* tetragonal Ag₂CdGeTe₄ (space group I4̄), at 300 K: r²SCAN+rVV10 wavenumber below which modes carry 50% of the heat in a polycrystal with 100 nm grains 29 1/cm, wavenumber below which modes carry 90% of the heat in a polycrystal with 100 nm grains 81 1/cm
* Cu2MnGeS4 (space group I-42m), at 600 K: r2SCAN wavenumber below which modes carry 50% of the heat in a polycrystal with 100 nm grains 47 1/cm, wavenumber below which modes carry 90% of the heat in a polycrystal with 100 nm grains 101 1/cm
* hexagonal Rb₂SnSi₃O₉ (space group P6₃/m), at 600 K: r2SCAN wavenumber below which modes carry 50% of the heat in a polycrystal with 100 nm grains 59 1/cm, wavenumber below which modes carry 90% of the heat in a polycrystal with 100 nm grains 432 1/cm
* DyFeO3 (space group Pnma), at 300 K: r²SCAN+U wavenumber below which modes carry 50% of the heat in a polycrystal with 100 nm grains 76 1/cm, wavenumber below which modes carry 90% of the heat in a polycrystal with 100 nm grains 294 1/cm
* orthorhombic Li₂ZnGeO₄ (space group Pmn2₁), at 300 K: r2SCAN wavenumber below which modes carry 50% of the heat in a polycrystal with 100 nm grains 94 1/cm, wavenumber below which modes carry 90% of the heat in a polycrystal with 100 nm grains 249 1/cm
* orthorhombic InMoO₄ (space group Cmmm), at 300 K: r²SCAN+U wavenumber below which modes carry 50% of the heat in a polycrystal with 100 nm grains 130 1/cm, wavenumber below which modes carry 90% of the heat in a polycrystal with 100 nm grains 273 1/cm
* rhombohedral SrMg(SO₄)₂ (space group R3̄), at 300 K: r2SCAN wavenumber below which modes carry 50% of the heat in a polycrystal with 100 nm grains 88 1/cm, wavenumber below which modes carry 90% of the heat in a polycrystal with 100 nm grains 235 1/cm
* orthorhombic SrAl₂SiO₃N₂ (space group P2₁2₁2₁), at 600 K: r2SCAN wavenumber below which modes carry 50% of the heat in a polycrystal with 100 nm grains 146 1/cm, wavenumber below which modes carry 90% of the heat in a polycrystal with 100 nm grains 584 1/cm
* dolomite-type CaCo(CO₃)₂, at 300 K: r²SCAN+U wavenumber below which modes carry 50% of the heat in a polycrystal with 100 nm grains 96 1/cm, wavenumber below which modes carry 90% of the heat in a polycrystal with 100 nm grains 217 1/cm
* trigonal BaVTeO₆ (space group P3̄1c), at 300 K: r2SCAN wavenumber below which modes carry 50% of the heat in a polycrystal with 100 nm grains 62 1/cm, wavenumber below which modes carry 90% of the heat in a polycrystal with 100 nm grains 202 1/cm
* MgTeO4 (space group P2/c), at 600 K: r2SCAN wavenumber below which modes carry 50% of the heat in a polycrystal with 100 nm grains 105 1/cm, wavenumber below which modes carry 90% of the heat in a polycrystal with 100 nm grains 377 1/cm
* trigonal Sr₃TeS₂ (space group P3̄m1), at 600 K: r²SCAN+rVV10 wavenumber below which modes carry 50% of the heat in a polycrystal with 100 nm grains 66 1/cm, wavenumber below which modes carry 90% of the heat in a polycrystal with 100 nm grains 124 1/cm